Calculated properties

Cd2CuGaTe4 (I-42m, No. 121), temperature: 300, doping: 20
functional: r²SCAN with spin-orbit coupling
n-type conductivity mass at 300 K and a doping level of 10²⁰ cm⁻³: 0.25 m₀
maximum n-type power factor at 300 K (τ = 10 fs): 1.0 μW/(cm K²)
(S²σ)_max for electron doping along the highest-PF axis (CRTA, τ = 10 fs, T = 300 K): 1.1 μW/(cm K²)
hole conductivity effective mass m*_c (p = 10²⁰ cm⁻³, T = 300 K): 0.63 m₀
(S²σ)_max for hole doping (CRTA, τ = 10 fs, T = 300 K): 5.6 μW/(cm K²)
peak thermoelectric power factor (PF) for holes along the most favourable axis at 300 K with a constant relaxation time of 10 fs: 5.8 μW/(cm K²)

ScAsTe (Pnma), temperature: 300, doping: 20
functional: r²SCAN with spin-orbit coupling
n-type conductivity mass at 300 K and a doping level of 10²⁰ cm⁻³: 0.56 m₀
maximum n-type power factor at 300 K (τ = 10 fs): 7.4 μW/(cm K²)
(S²σ)_max for electron doping along the highest-PF axis (CRTA, τ = 10 fs, T = 300 K): 8.4 μW/(cm K²)
hole conductivity effective mass m*_c (p = 10²⁰ cm⁻³, T = 300 K): 0.39 m₀
(S²σ)_max for hole doping (CRTA, τ = 10 fs, T = 300 K): 11.0 μW/(cm K²)
peak thermoelectric power factor (PF) for holes along the most favourable axis at 300 K with a constant relaxation time of 10 fs: 15.1 μW/(cm K²)

CuK2Se4V (Fddd, No. 70), temperature: 300, doping: 20
functional: r²SCAN with spin-orbit coupling
n-type conductivity mass at 300 K and a doping level of 10²⁰ cm⁻³: 2.89 m₀
maximum n-type power factor at 300 K (τ = 10 fs): 9.5 μW/(cm K²)
(S²σ)_max for electron doping along the highest-PF axis (CRTA, τ = 10 fs, T = 300 K): 17.0 μW/(cm K²)
hole conductivity effective mass m*_c (p = 10²⁰ cm⁻³, T = 300 K): 1.79 m₀
(S²σ)_max for hole doping (CRTA, τ = 10 fs, T = 300 K): 11.5 μW/(cm K²)
peak thermoelectric power factor (PF) for holes along the most favourable axis at 300 K with a constant relaxation time of 10 fs: 31.0 μW/(cm K²)

ZrSnTe4 (Cmc21), temperature: 300, doping: 20
functional: r²SCAN with spin-orbit coupling
n-type conductivity mass at 300 K and a doping level of 10²⁰ cm⁻³: 0.58 m₀
maximum n-type power factor at 300 K (τ = 10 fs): 7.7 μW/(cm K²)
(S²σ)_max for electron doping along the highest-PF axis (CRTA, τ = 10 fs, T = 300 K): 13.9 μW/(cm K²)
hole conductivity effective mass m*_c (p = 10²⁰ cm⁻³, T = 300 K): 0.54 m₀
(S²σ)_max for hole doping (CRTA, τ = 10 fs, T = 300 K): 2.7 μW/(cm K²)
peak thermoelectric power factor (PF) for holes along the most favourable axis at 300 K with a constant relaxation time of 10 fs: 4.6 μW/(cm K²)